At the DFT (LDA) level, a rutile (001) TiO₂/SiO₂ SL (3 and 1 cation planes in turn, stress-free, space group Amm2, the ideal rutile cell's axes a ≤ b) (remark: not checked against measurements; the cell is polar, so this may be a frozen ferroelectric's response; undoped rutile TiO2 comes out much too soft) shows an ionic polarisation (point-charge model, formal valences) of 20.3 μC/cm².

At the DFT (LDA) level, the perovskite compound SrTiO₃ ((001) film at +1% biaxial strain, space group Ima2, pseudocubic axes a ≤ b) (remark: not checked against measurements; the cell is polar, so this may be a frozen ferroelectric's response; its symmetry isn't settled; omits the quantum motion that keeps real SrTiO3 non-polar) shows an ionic polarisation (point-charge model, formal valences) of 14.5 μC/cm².

At the r2SCAN+rVV10 level, rutile TiO₂ with 1 Ga_Ti and 1 H_i per 8-f.u. cell (lowest arrangement found, stress-free, space group P1, the ideal rutile cell's axes a ≤ b) (remark: not checked against measurements; the cell is polar, so this may be a frozen ferroelectric's response; undoped rutile TiO2 comes out much too soft; includes local shifts around the defects) shows an ionic polarisation (point-charge model, formal valences) of 11.1 μC/cm².

According to DFT (PBEsol), a (111)-stacked superlattice of perovskite-structured SrTiO₃ and CaHfO₃ (3 and 1 cation planes in turn, stress-free, space group R3, pseudocubic axes a ≤ b ≤ c) (remark: not checked against measurements; the cell is polar, so this may be a frozen ferroelectric's response; omits the quantum motion that keeps real SrTiO3 non-polar) has an ionic polarisation (point-charge model, formal valences) of 21.1 μC/cm².

According to DFT (LDA), Ba-substituted perovskite SrTiO₃ (1 Ba on Sr sites per 4 formula units) ((001) film at -1% biaxial strain, space group Cmm2, pseudocubic axes a ≤ b) (remark: not checked against measurements; for one orientation of the dopants; the cell is polar, so this may be a frozen ferroelectric's response; omits the quantum motion that keeps real SrTiO3 non-polar; includes local shifts around the defects) has an ionic polarisation (point-charge model, formal valences) of 12.7 μC/cm².

At the r2SCAN+rVV10 level, the perovskite compound KTaO₃ ((001) film at -2% biaxial strain, space group P4mm, pseudocubic axes a ≤ b) (remark: not checked against measurements; the cell is polar, so this may be a frozen ferroelectric's response; the soft mode is very sensitive to the pseudopotentials) shows an ionic polarisation (point-charge model, formal valences) of 18.1 μC/cm².

At the r2SCAN+rVV10 level, anatase TiO2 with 1 Y for Ti and 1 Sb for Ti in 8 formula units (lowest arrangement found, stress-free, space group P1, the ideal anatase cell's axes a ≤ b) (remark: not checked against measurements; functionals disagree on whether it's polar; the cell is polar, so this may be a frozen ferroelectric's response; includes local shifts around the defects) shows an ionic polarisation (point-charge model, formal valences) of 6.6 μC/cm².

At the DFT (LDA) level, (La, Al) co-substituted perovskite SrTiO₃ (1 La on Sr sites and 1 Al on Ti sites per 4 formula units) (lowest arrangement found, (001) film at +2% biaxial strain, space group P1, pseudocubic axes a ≤ b) (remark: not checked against measurements; functionals disagree on how polar it is; for one orientation of the dopants; the cell is polar, so this may be a frozen ferroelectric's response; its symmetry isn't settled; omits the quantum motion that keeps real SrTiO3 non-polar; includes local shifts around the defects) shows an ionic polarisation (point-charge model, formal valences) of 4.8 μC/cm².

At the DFT (PBEsol) level, anatase-phase TiO₂ in which 1 In and 1 V replace Ti atoms in a cell of 8 formula units (lowest arrangement found, stress-free, space group Cmm2, the ideal anatase cell's axes a ≤ b) (remark: not checked against measurements; the cell is polar, so this may be a frozen ferroelectric's response; includes local shifts around the defects) shows an ionic polarisation (point-charge model, formal valences) of 8.6 μC/cm².

According to DFT (PBEsol), a rutile (110) TiO₂/ZrO₂ SL (1 and 3 cation planes in turn, stress-free, space group Pm, the ideal rutile cell's axes a ≤ b) (remark: not checked against measurements; the cell is polar, so this may be a frozen ferroelectric's response; undoped rutile TiO2 comes out much too soft) has an ionic polarisation (point-charge model, formal valences) of 8.9 μC/cm².

At the DFT (LDA) level, rutile TiO₂ with 2 Ti replaced by Y and 1 by W in a supercell of 8 formula units (lowest arrangement found, stress-free, space group Imm2, the ideal rutile cell's axes a ≤ b) (remark: not checked against measurements; the cell is polar, so this may be a frozen ferroelectric's response; undoped rutile TiO2 comes out much too soft; includes local shifts around the defects) shows an ionic polarisation (point-charge model, formal valences) of 12.0 μC/cm².

According to r2SCAN+rVV10, (Y, Al) co-substituted perovskite CaTiO₃ (4 Y on Ca sites and 4 Al on Ti sites per 8 formula units) (one quasi-random cell, stress-free, space group P1, pseudocubic axes a ≤ b ≤ c) (remark: not checked against measurements; the perovskite cell's tilts and polarity may come from its cation order; the cell is polar, so this may be a frozen ferroelectric's response; includes local shifts around the defects) has an ionic polarisation (point-charge model, formal valences) of 1.3 μC/cm².

At the DFT (LDA) level, perovskite SrTiO₃ with 1 In and 1 Nb both substituting for Ti per 4 formula units (lowest arrangement found, stress-free, space group P1, pseudocubic axes a ≤ b ≤ c) (remark: not checked against measurements; functionals disagree on how polar it is; the cell is polar, so this may be a frozen ferroelectric's response; omits the quantum motion that keeps real SrTiO3 non-polar; includes local shifts around the defects) shows an ionic polarisation (point-charge model, formal valences) of 6.3 μC/cm².

At the DFT (PBEsol) level, Zr-substituted perovskite SrTiO₃ (1 Zr on Ti sites per 4 formula units) ((110) film at -2% biaxial strain, space group P1, pseudocubic axes a ≤ b) (remark: not checked against measurements; for one orientation of the dopants; the cell is polar, so this may be a frozen ferroelectric's response; omits the quantum motion that keeps real SrTiO3 non-polar; includes local shifts around the defects) shows an ionic polarisation (point-charge model, formal valences) of 10.4 μC/cm².

At the r2SCAN+rVV10 level, a (111)-stacked superlattice of perovskite-structured SrTiO₃ and CaHfO₃ (2 and 2 cation planes in turn, stress-free, space group R3, pseudocubic axes a ≤ b ≤ c) (remark: not checked against measurements; the cell is polar, so this may be a frozen ferroelectric's response; omits the quantum motion that keeps real SrTiO3 non-polar) shows an ionic polarisation (point-charge model, formal valences) of 26.7 μC/cm².

At the DFT (LDA) level, TiO₂:Dy (rutile, 2 Dy_Ti + 1 V_O in 16 f.u.) (lowest arrangement found, stress-free, space group P1, the ideal rutile cell's axes a ≤ b) (remark: not checked against measurements; the rutile cell is partly reconstructed; the rutile cell can't hold a distortion that may lower it; the cell is polar, so this may be a frozen ferroelectric's response; undoped rutile TiO2 comes out much too soft; includes local shifts around the defects) shows an ionic polarisation (point-charge model, formal valences) of 10.1 μC/cm².

At the r2SCAN+rVV10 level, rutile TiO₂ with 1 Ti replaced by Al and 1 by Ta in a supercell of 8 formula units (lowest arrangement found, (001) film at +2% biaxial strain, space group Cm, the ideal rutile cell's axes a ≤ b) (remark: not checked against measurements; the cell is polar, so this may be a frozen ferroelectric's response; undoped rutile TiO2 comes out much too soft; includes local shifts around the defects) shows an ionic polarisation (point-charge model, formal valences) of 5.9 μC/cm².

According to DFT (LDA), perovskite BaTiO3 with 1 N for O and 1 F for O in 8 formula units (lowest arrangement found, stress-free, space group Cm, pseudocubic axes a ≤ b ≤ c) (remark: not checked against measurements; the cell is polar, so this may be a frozen ferroelectric's response; includes local shifts around the defects) has an ionic polarisation (point-charge model, formal valences) of 14.3 μC/cm².

According to DFT (PBEsol), perovskite-type SrHfO₃ with 2 Ga on the Hf sublattice and 1 vacancy on the O sublattice per 8 formula units (lowest arrangement found, stress-free, space group Amm2, pseudocubic axes a ≤ b ≤ c) (remark: not checked against measurements; the cell is polar, so this may be a frozen ferroelectric's response; its symmetry isn't settled; includes local shifts around the defects) has an ionic polarisation (point-charge model, formal valences) of 1.2 μC/cm².

According to DFT (LDA), perovskite-type CaTiO₃ with 2 Ga on the Ti sublattice and 1 vacancy on the O sublattice per 8 formula units (lowest arrangement found, stress-free, space group Pm, pseudocubic axes a ≤ b ≤ c) (remark: not checked against measurements; the cell is polar, so this may be a frozen ferroelectric's response; includes local shifts around the defects) has an ionic polarisation (point-charge model, formal valences) of 3.3 μC/cm².

According to DFT (PBEsol), anatase TiO2 with 1 Ca for Ti and 1 O vacancy in 8 formula units (lowest arrangement found, stress-free, space group Cm, the ideal anatase cell's axes a ≤ b) (remark: not checked against measurements; the anatase cell is probably only metastable; the cell is polar, so this may be a frozen ferroelectric's response; includes local shifts around the defects) has an ionic polarisation (point-charge model, formal valences) of 4.5 μC/cm².

At the DFT (PBEsol) level, anatase TiO2 with 2 Er for Ti and 1 O vacancy in 16 formula units (lowest arrangement found, stress-free, space group P1, the ideal anatase cell's axes a ≤ b) (remark: not checked against measurements; the anatase cell is probably only metastable; functionals disagree on whether it's polar; the cell is polar, so this may be a frozen ferroelectric's response; includes local shifts around the defects) shows an ionic polarisation (point-charge model, formal valences) of 2.8 μC/cm².

At the r2SCAN+rVV10 level, (Ga, F) co-substituted perovskite SrTiO₃ (1 Ga on Ti sites and 1 F on O sites per 4 formula units) (lowest arrangement found, stress-free, space group Pm, pseudocubic axes a ≤ b ≤ c) (remark: not checked against measurements; the cell is polar, so this may be a frozen ferroelectric's response; omits the quantum motion that keeps real SrTiO3 non-polar; includes local shifts around the defects) shows an ionic polarisation (point-charge model, formal valences) of 9.4 μC/cm².

At the DFT (PBEsol) level, rutile TiO₂ with 1 Ti replaced by Y and 1 O by F in a supercell of 16 formula units (lowest arrangement found, stress-free, space group Cm, the ideal rutile cell's axes a ≤ b) (remark: not checked against measurements; the rutile cell can't hold a distortion that may lower it; functionals disagree on how polar it is; the cell is polar, so this may be a frozen ferroelectric's response; undoped rutile TiO2 comes out much too soft; includes local shifts around the defects) shows an ionic polarisation (point-charge model, formal valences) of 9.8 μC/cm².